Simulation summary

Q: What does r2SCAN+rVV10 give for the reaction P-O + H2O → P-OH + H-O of one molecule with one P-O bond in BPSG (Si28B6P4O75 model, Si:B:P = 14:3:2) (initial state with the molecule next to a single representative bond, d(P–O) = 1.56 Å, ∠P–O–Si = 147°, attacked P bonded to 4 O, leaving O to 1 P + 1 Si) (remark: the glass is a bond-switching model; other bonds change too)?
A: The P···O separation of the attacked centre and the leaving atom is 1.55 Å, the distance between the attacked P and the O of the molecule is 3.34 Å, the O(molecule)–H(transferred) distance is 1.04 Å and the r(leaving O···transferred H) is 2.80 Å.

Task: estimate the r2SCAN+rVV10 result for the reaction P-O + HF → P-F + H-O of one molecule with one P-O bond in phosphosilicate glass (P/Si molar ratio 0.125, simulated as Si32P4O74) (at one 1.59 Å bond picked for a low product, with the attacked P bonded to 4 O, and the leaving O to 2 P at an angle of 132° to the bond, with the molecule beside it, before it reacts) (remark: the glass is a bond-switching model).
Answer: P···O separation of the attacked centre and the leaving atom 1.58 Å, distance between the attacked P and the F of the molecule 3.61 Å, F(molecule)–H(transferred) distance 0.97 Å and r(leaving O···transferred H) 3.29 Å